SnPo (F-43m); r2SCAN meta-GGA; cell length a: 7.286 Å; crystallographic density Dx: 5.627 g/cc; avg. NN distance rNN: 3.155 Å; minimum nearest-neighbour distance: 3.155 Å
Ta2HfN (100) (P4/nmm, no. 129), 4.9 Å film; HSE06 hybrid DFT; calculated energy band gap: 0.00 eV
CoFePBr (Pmm2, no. 25), 2D sheet, 4 layers; rev-vdW-DF2 (remark: doubtful); E_vac − EF: 3.57 eV
Rh2B (001) (Pnnm, no. 58), 9.4 Å film; HSE06 hybrid DFT; E_vac − EF: 4.99 eV
CuNi3Co2 (P-3m1, no. 164); DFT (PBEsol); volume: 10.5 Å³/atom
Ag2Cu3Rh4 (Imm2, no. 44); DFT (PBEsol); formation energy from the elements: 0.19 eV/atom
In2Pt3 (P63/mmc, no. 194), substitutional Pb impurity at the In site (Pb_In) (site 2 of 3), 1 in 16; r2SCAN meta-GGA; mean density of states in a window of roughly ±0.4 eV centred on EF: 0.216 states/eV per atom
BiSrNO5 (P1, no. 1), substitutional As impurity at the Bi site (As_Bi), 1 in 4; vdW-DF2 (remark: doubtful: it includes the strain energy of another functional's geometry); ΔE_sub: 0.52 eV
AuAg3 (C2/m), (010) surface, 7.2 Å film; DFT-LDA; E_vac − EF: 4.60 eV
BiAg3Te4 (C2/m, no. 12), neutral vacant Te site (Va_Te) (next to 4 Ag and 2 Bi), 24-atom cell, from the pure elements; DFT-LDA (remark: doubtful: it includes the strain energy of another functional's geometry); E_f: 1.46 eV
In3S (R-3m, no. 166); N12; calculated energy band gap: 0.00 eV
SnSrBaO4 (Cmcm, no. 63); r2SCAN meta-GGA (remark: doubtful); direction-averaged hole mass mh (harmonic mean): 1.485 m0